Calculated properties

Calculations on the reaction NH3 → NH2* + H* (dissociative adsorption) on Co(0001) surface, no adsorbates or surface termination groups (surface cell area 0.84 nm²) with RPBE//r²SCAN+rVV10 (remark: r2SCAN+rVV10 missed its lab check on barriers) yield a transition-state energy relative to the adsorbed state of 1.35 eV, an apparent activation energy (TS relative to the separated reactants) of 0.93 eV and a reverse activation barrier E_a(rev) of 1.01 eV.
With HSE06 on r²SCAN geometries, we obtain for an O atom (bonded to 1 In and 3 Zn; 3.23 Å from the defect) at an O vacancy holding one H (charge -1; as H on metal; the missing O was bonded to 1 In and 3 Zn; nearest metals Zn at 1.9 Å, Zn at 2.1 Å, In at 2.3 Å, Zn at 2.4 Å and Zn at 2.8 Å) in In-Zn-O in the amorphous phase (In:Zn at. ratio 1:2) (remark: such values missed their lab check; a learned potential made the glass; it may ionize in a larger cell; metals trap two of the electrons, and in HSE06 such forms are almost never as stable as charge +1) an electric quadrupole coupling constant C_Q of the O-17 nucleus of -2.67 MHz.
With RPBE on r²SCAN geometries, we obtain for vacancy-mediated vanadium diffusion in zirconium (Zr) (space group P63/mmc) (Zr-site substitutional–vacancy pair, vacancy also on the Zr site) (remark: the same calculation in r2SCAN missed its lab check on differences between solutes) an activation energy of diffusion with equilibrium vacancies of 2.66 eV and an activation energy of diffusion at a fixed vacancy concentration of 0.61 eV.
With ωB97X-D3(BJ), we obtain for gaseous VCl3(OtBu)⁺ (singlet, cation of: (tert-butoxo)trichlorovanadium) a net atomic charge of vanadium in the Hirshfeld scheme of 0.50 e, a Hirshfeld charge on each Cl atom of 0.05 e and a t-butoxide ligand charge (Hirshfeld) of 0.34 e.
Calculations on Li on Al's site in wurtzite AlN (space group P63mc) (charge 0, spin 1, about Cs symmetry, nucleus: N with 3 Al at 1.89 to 1.91 Å and 1 Li at 2.20 Å, with the most spin, mean of 2 alike) with DD-PBE0 on HSE06 geometries yield a ¹⁴N Fermi contact hyperfine constant of 9.92 MHz, an axial part b of the ¹⁴N hyperfine interaction (A∥ = a_iso + 2b) of 17.0 MHz, an e²Qq/h (¹⁴N) of 5.42 MHz and a local spin population from Voronoi analysis of 0.732 electrons.
With transition-state theory on RPBE//r²SCAN+rVV10, we obtain for the reaction O-La(C5H5)2* + H2O → O-La(C5H5)(OH)* + CpH (co-reactant's ligand exchange; following O-H* + LaCp3 → O-La(C5H5)2* + CpH; the grafted La is bonded to one O and two OH of the surface) on hydroxylated hexagonal La2O3(0001) (10.0 OH nm⁻²) (surface cell area 1.20 nm²) (remark: r2SCAN+rVV10 missed its lab check on barriers; the barrier may be largely the molecule's release from another site; the reference surface relaxed to a lower form; the surface rearranged as it relaxed) a log10 of the number of barrier crossings per second per free site from the gas at 1 Torr, 200 °C of -0.6, a log10 of the number of barrier crossings per second per free site from the gas at 1 Torr, 300 °C of 0.0, a log10 of the number of barrier crossings per second per free site from the gas at 1 Torr, 400 °C of 0.4, a base-10 logarithm of the rate constant (s⁻¹) at 100 °C, with the adsorbed state as the initial state of 5.9, a base-10 logarithm of the rate constant (s⁻¹) at 200 °C, with the adsorbed state as the initial state of 7.6 and a base-10 logarithm of the rate constant (s⁻¹) at 300 °C, with the adsorbed state as the initial state of 8.6.
With harmonic transition-state theory on RPBE//rev-vdW-DF2, we obtain for the reaction CH2CH(O)CCH* + O* → CHCCH(CH)O* + OH* on Ir(100) a log10 of the forward rate constant in s⁻¹ at 200 °C, per site at unit coverages of 2.6, a log10 of the forward rate constant in s⁻¹ at 300 °C, per site at unit coverages of 4.5, a log10 of the forward rate constant in s⁻¹ at 400 °C, per site at unit coverages of 5.8 and a log10 k_b (s⁻¹ per site, unit coverages) at 300 °C of 2.5.
With DFT (PBEsol), we obtain for wurtzite ZnS doped with 41.7% Cd on the cation sites (unstressed, disorder represented by a single Zn28Cd20S48 quasirandom cell) (remark: not checked against measurements) a cell parameter a of 3.920 Å and a c of 6.417 Å.
With r²SCAN+rVV10, we obtain for ferroelectric orthorhombic (Pca2_1) Hf0.5Zr0.5O2(111) sandwiched between short-circuited Rh(111) electrodes (6 cation planes thick, ordered alloy, fcc Rh strained to fit the film, abrupt single-domain model, polarization counted from cubic fluorite, with 1 O added for each outermost cation at its top interface, polarized toward the top interface) (remark: not checked against measurements) an out-of-plane polarization P_z of the film's central structure, evaluated at zero field with cubic fluorite as the reference of 40.4 μC/cm2, a D (mid-film) of 42.9 μC/cm2, a mid-film strain along the film normal, referenced to bulk with identical in-plane lattice constants of 0.0 % and a mean cation–anion relative polar displacement along the plane normal in the bulk of 0.17 Å.
With PBE0-D3(BJ)/SMD//B3LYP-D4, we obtain for aq. HO2⁻ oxidation of GeH2(SiH3)-SiH3 (Ge-Si bond, cluster model for SiGe) (microsolvated by 4 additional H2O, c(etchant) = 1 mol/L, oxidation in multiple steps) (remark: this method missed its lab check; ωB97M-V's barriers for Ge and SiGe are far above those from measured etch rates) a largest free energy barrier at 25 °C measured from the reactants or any preceding minimum of 50.8 kJ/mol and a log10 of the Eyring rate constant per bond (s⁻¹) at 25 °C and 1 M etchant of 3.9.
Calculations on a Ge DB (back bonds: 2 Ge, 1 O) + Cl near the GeO2/Ge(001) interface (0.8 Å from interface 1 on the Ge side) with HSE06 hybrid DFT (remark: one site in one model; the site was built around H, so may be tight; a lower structure may be missing; not checked against measurements) yield a chlorine binding energy (positive when bound, relative to the free atom) for a charge-conserving reaction at q = 0 of 2.63 eV, a binding energy relative to an isolated Cl atom with the Fermi level at the Ge valence band maximum (positive = bound) of 2.63 eV, an E_b vs. free Cl atom (E_F at Ge midgap, positive if bound) of 2.55 eV and a binding energy relative to an isolated Cl atom with the Fermi level at the Ge conduction band minimum (positive = bound) of 2.22 eV.
Calculations on the etch reaction ZnF2(s) + 2 CH3CN(g) → ZnF2(CH3CN)2(g) of bulk ZnF2 crystal (space group P42/mnm) with RPBE//r²SCAN+rVV10 (remark: only r2SCAN+rVV10 has a lab check's verdict) yield an overall reaction energy per atom removed of 0.78 eV.
Calculations on polar orthorhombic (Pca21) ZrO2 with Y on 6.25% of the cation sites and V on 6.25% of the cation sites (stress-free, one quasi-random Zr28Y2V2O64 cell, single domain, axis 1 the long one and 3 along the polarization as counted from fluorite) with r²SCAN+rVV10 (remark: not checked against measurements; uncertain, as one strain is very soft) yield a d31 of -2.5 pm/V, a d32 of -13.2 pm/V, a d15 of -15.5 pm/V and a d24 of 17.8 pm/V.
With binary-encounter-Bethe (BEB) theory on Hartree-Fock orbitals with an ωB97M-V threshold, we obtain for gaseous Cu(hfac) (name: (hexafluoroacetylacetonato)copper) (remark: not checked against measurements; its ionization threshold is unsure) a total electron impact ionisation cross-section at 10 eV of 0.0320 Å².
With HSE06 on r²SCAN geometries, we obtain for an O atom (bonded to 3 In and 1 Zn; 3.09 Å from the defect) at interstitial H (charge +1; as a hydroxyl; nearest metals Zn at 2.4 Å, In at 2.6 Å, In at 2.7 Å, In at 2.8 Å and Zn at 2.8 Å) in In-Zn-O in the amorphous phase (In:Zn at. ratio 5:1) (remark: such values missed their lab check; a learned potential made the glass) an electric quadrupole coupling constant C_Q of the O-17 nucleus of 4.65 MHz.
Calculations on a threefold-coordinated Si atom (O_3≡Si•) near the interface of SiO2 on polar 4H-SiC faces (4.6 Å into the amorphous SiO2 from interface 1, the Si face, (0001), of 4H-SiC against SiO2, total charge 0, reaction: Si• + H2S → Si-SH + H) with LC-ωPBE (remark: one path at one site in one model; an end point may not be fully relaxed; the path dips below its start; not checked against measurements) yield an E_a,fwd of 0.42 eV and a reaction energy ΔE_r (E_FS − E_IS) of 0.22 eV.
Calculations on a zinc substitutional on silicon (Zn_Si) in β-carborundum (3C polytype, charge +1, spin 3/2, about Td symmetry, nucleus: Si with 4 C at 1.88 to 1.89 Å, 3.46 Å from the atom with the most spin, mean of 12 alike) with PBEsol on HSE06 geometries (remark: the isotropic part lacks core polarization) yield a ²⁹Si a_iso of 1.44 MHz and an anisotropic HF interaction constant b for ²⁹Si (defined by A∥ = a + 2b) of -0.08 MHz.
With RPBE//r²SCAN+rVV10, we obtain for the reaction I(g) → I(surface) on bare buckled-dimer Ge(100), p(2×2) cell, following iodine adsorption to 12.5 × 10¹⁴ cm⁻² (surface unit cell of 1.28 nm²) (remark: r2SCAN+rVV10 missed its lab check on metals; a lower structure may exist; a rebuilt layer, which a real surface needn't reach) an average reaction energy from zero to this coverage of -1.55 eV.
With HSE06 hybrid DFT, we obtain for an oxygen–oxygen defect pair (O_i–O_i) in bixbyite yttrium(III) oxide (charge +1, spin 1/2, about C1 symmetry, nucleus: O with 1 O at 1.46 Å and 3 Y at 2.23 to 2.43 Å, part of the defect, 2.72 Å from the atom with the most spin) a smallest-magnitude principal value of the ¹⁷O hyperfine tensor of 0.74 MHz, an oxygen-17 hyperfine interaction tensor eigenvalue with the middle absolute value of 2.36 MHz, a ¹⁷O A-tensor eigenvalue of largest magnitude of 3.82 MHz and a core spin-polarisation contribution to A_iso(¹⁷O) of 0.52 MHz.
Calculations on the ligand transfer F* + Al(CH3)3 → CH3* + AlF(CH3)2, which hands CH3 to the added Al atom (originally bonded to 5 F; already with 2 CH3 in place of as many F) on α-AlF3(01-12) with one added AlF3 unit (1.92 nm² cell) with RPBE//r²SCAN+rVV10 (remark: r2SCAN+rVV10 missed its lab check on barriers; a lower path may exist; other bonds change too; the product has a lower form; the saddle may be that of another motion) yield a largest cumulative energy rise from any state to a later one on the reaction and desorption pathway of 2.16 eV.
Calculations on the band of the antisymmetric C-H stretch of CH3 bonded to N (the higher in wavenumber of 2 such; 9 modes per cell) at the reacting site after the step Zn-O-H* + Hf(NMe2)4 → Zn-O-Hf(NMe2)3* + HNMe2 (earlier: ZnMe2 binds at O-H and loses Me as CH4, then H2O replaces the grafted group's Me with OH, releasing CH4) on α-cristobalite SiO2(101) with a single-silanol density of 4.9 nm⁻² (1.6 nm² supercell) with r²SCAN+rVV10 (remark: not checked against measurements; the product may have lower forms) yield an IR intensity per cell with the field normal to the surface of 65 km/mol.
Calculations on the reaction SiH3CH3* → CH3* + SiH3* on Si-terminated tetragonal MoSi2(112) precovered with 3.6 (Cp) per nm² (1.65 nm² surface supercell) with rev-vdW-DF2 (remark: the barrier may be too high, as the path starts above the reactants' lowest state; the layer rearranges into a higher form than its reference, and a lower one may exist; the search may have missed a lower arrangement of the layer) yield a length of the breaking C-Si bond in the transition state of 2.15 Å, a modulus of the imaginary harmonic frequency of the transition structure on a rigid slab of 319 cm-1, a transition-state net Bader charge of the adsorbate of -0.26 e and a ZPE correction to the forward barrier of -0.08 eV.
With r2SCAN meta-GGA, we obtain for an O atom (bonded to 2 Ga and 2 Zn at 1.87 to 2.33 Å) in non-crystalline In–Ga–Zn oxide with [In]:[Ga]:[Zn] = 1:4:1 (non-defective cell, melt-quench realization 3) (remark: such values missed their lab check; a learned potential made the glass) an electric quadrupole coupling constant C_Q of the O-17 nucleus of 4.77 MHz and an asymmetry parameter η of the electric field gradient tensor of 0.09.
With ωB97M-V/C-PCM//B3LYP-D4, we obtain for acid hydrolysis of the Si–O bond in the SiO2 cluster model Si(OSiH3)F2-OSiH3 by aqueous H3O⁺ (no further explicit waters, etchant at 1 mol/L, associative path) (remark: this method missed its lab check; with so few waters the separated reactants lie too high, so the etchant seems too reactive) a ΔG_TS1 referenced to the separate reactants (Si–O bond making and H transfer, T = 25 °C) of 84.0 kJ/mol, a Gibbs free energy of the intermediate (adduct) relative to the separated reactants at 25 °C of 53.6 kJ/mol, a Gibbs free energy of TS2 (Si–O bond cleavage with H transfer) relative to the separated reactants at 25 °C of 86.0 kJ/mol and a Gibbs free energy of the product complex relative to the separated reactants at 25 °C of 37.3 kJ/mol.